{"compound": "WRhPt2", "space_group": "I-4m2", "method": "r2SCAN meta-GGA", "real part of the relative permittivity at 633 nm": 18, "absorptive part ε_2 of the complex permittivity for 633 nm light": 38}
{"compound": "YMgGaSn", "space_group": "Pmmm", "method": "r2SCAN meta-GGA", "real part of the relative permittivity at 633 nm": -10, "absorptive part ε_2 of the complex permittivity for 633 nm light": 24}
{"compound": "LaMgAuZn", "space_group": "F-43m", "method": "r2SCAN meta-GGA", "real part of the relative permittivity at 633 nm": -14, "absorptive part ε_2 of the complex permittivity for 633 nm light": 13}
{"compound": "C3 Pu2", "space_group": "I-43d", "method": "r2SCAN meta-GGA", "real part of the relative permittivity at 633 nm": 1.1, "absorptive part ε_2 of the complex permittivity for 633 nm light": 15}
{"compound": "Ag1 Ge2 Sc2", "space_group": "P4/mbm", "method": "r2SCAN meta-GGA", "real part of the relative permittivity at 633 nm": 4.5, "absorptive part ε_2 of the complex permittivity for 633 nm light": 16}
{"compound": "Au1 In1 Mg5", "space_group": "P4/mmm", "method": "r2SCAN meta-GGA", "real part of the relative permittivity at 633 nm": -19, "absorptive part ε_2 of the complex permittivity for 633 nm light": 28}
{"compound": "Pd2 Sc1", "space_group": "Pnma", "method": "r2SCAN meta-GGA", "real part of the relative permittivity at 633 nm": 3.2, "absorptive part ε_2 of the complex permittivity for 633 nm light": 17}
{"compound": "MgCuAu6", "space_group": "P4/mmm", "method": "r2SCAN meta-GGA", "real part of the relative permittivity at 633 nm": -12, "absorptive part ε_2 of the complex permittivity for 633 nm light": 3.8}
{"compound": "Ta2NbRu3", "space_group": "Pmma", "method": "r2SCAN meta-GGA", "real part of the relative permittivity at 633 nm": 9.0, "absorptive part ε_2 of the complex permittivity for 633 nm light": 30}
{"compound": "C2 Cu1 Ga1 Ta4", "space_group": "P-6m2", "method": "r2SCAN meta-GGA", "real part of the relative permittivity at 633 nm": -1.8, "absorptive part ε_2 of the complex permittivity for 633 nm light": 21}
{"compound": "In2 Pd1 Sn2", "space_group": "I41/amd", "method": "r2SCAN meta-GGA", "real part of the relative permittivity at 633 nm": -21, "absorptive part ε_2 of the complex permittivity for 633 nm light": 30}
{"compound": "Ho3 In1 N1", "space_group": "Pm-3m", "method": "r2SCAN meta-GGA", "real part of the relative permittivity at 633 nm": 7.4, "absorptive part ε_2 of the complex permittivity for 633 nm light": 29}
{"compound": "Al1 Hf4 Pt1", "space_group": "I422", "method": "r2SCAN meta-GGA", "real part of the relative permittivity at 633 nm": -8.7, "absorptive part ε_2 of the complex permittivity for 633 nm light": 18}
{"compound": "CaPd2B", "space_group": "P6222", "method": "r2SCAN meta-GGA", "real part of the relative permittivity at 633 nm": -7.6, "absorptive part ε_2 of the complex permittivity for 633 nm light": 17}
{"compound": "Hf1 Sb5 Sc4", "space_group": "Immm", "method": "r²SCAN+rVV10", "real part of the relative permittivity at 633 nm": 9.8, "absorptive part ε_2 of the complex permittivity for 633 nm light": 15}
{"compound": "Ba3 Bi1 Rh1", "space_group": "Pm-3m", "method": "r²SCAN+rVV10", "real part of the relative permittivity at 633 nm": 4.5, "absorptive part ε_2 of the complex permittivity for 633 nm light": 13}
{"compound": "As2 La2 O1 Sc2", "space_group": "I4/mmm", "method": "r2SCAN meta-GGA", "real part of the relative permittivity at 633 nm": -1.7, "absorptive part ε_2 of the complex permittivity for 633 nm light": 6.6}
{"compound": "Cu1 Sn2 Zr1", "space_group": "P4/nmm", "method": "r2SCAN meta-GGA", "real part of the relative permittivity at 633 nm": 6.3, "absorptive part ε_2 of the complex permittivity for 633 nm light": 25}
{"compound": "La5P4S", "space_group": "I4/mmm", "method": "r²SCAN+rVV10", "real part of the relative permittivity at 633 nm": 7.9, "absorptive part ε_2 of the complex permittivity for 633 nm light": 7.1}
{"compound": "TeSe", "space_group": "Cmcm", "method": "r²SCAN+rVV10", "real part of the relative permittivity at 633 nm": -36, "absorptive part ε_2 of the complex permittivity for 633 nm light": 8.0}
{"compound": "As3 Ca2 Ga1 Pt7", "space_group": "I-4m2", "method": "r2SCAN meta-GGA", "real part of the relative permittivity at 633 nm": -2.0, "absorptive part ε_2 of the complex permittivity for 633 nm light": 22}
{"compound": "Sc2Ga5Al", "space_group": "Pbam", "method": "r2SCAN meta-GGA", "real part of the relative permittivity at 633 nm": -1.3, "absorptive part ε_2 of the complex permittivity for 633 nm light": 42}
{"compound": "La4 Pt1 Te3", "space_group": "Cmmm", "method": "r²SCAN+rVV10", "real part of the relative permittivity at 633 nm": 2.9, "absorptive part ε_2 of the complex permittivity for 633 nm light": 3.9}
{"compound": "Sn1 V3", "space_group": "Cmcm", "method": "r2SCAN meta-GGA", "real part of the relative permittivity at 633 nm": 4.0, "absorptive part ε_2 of the complex permittivity for 633 nm light": 23}